Calculated properties

Within a search for surface states (r2SCAN), SrSi2O5 (Cmce) is found to have a calculated energy by which filled surface states extend into the bandgap of 0.01 eV. Sr3Zr2O7 (Ccce) was studied in a search for surface states (r2SCAN), where its calculated energy by which filled surface states extend into the bandgap equals 0.00 eV. Ruddlesden–Popper Ba3Zr2O7 was studied in a search for surface states (r2SCAN), where its calculated energy by which filled surface states extend into the bandgap equals 0.00 eV. Within a search for surface states (r2SCAN), Ba4Nb2O9 (P6_3/m) (remark: may differ on a face or cut of like energy) is found to have a calculated energy by which filled surface states extend into the bandgap of 0.01 eV. Within a search for surface states (r2SCAN), SrAs2O6 (P-31m) (face: (0 0 1)) is found to have a calculated energy by which filled surface states extend into the bandgap of 0.36 eV. Within a search for surface states (r2SCAN), Ba3Hf2O7 (I4/mmm) is found to have a calculated energy by which filled surface states extend into the bandgap of 0.03 eV. Within a search for surface states (r2SCAN), ordered HgGe0.5Si0.5P2 (I-4) (remark: a learned potential puts a cut that couldn't be used 0.10 J/m² lower) is found to have a calculated energy by which filled surface states extend into the bandgap of 0.00 eV.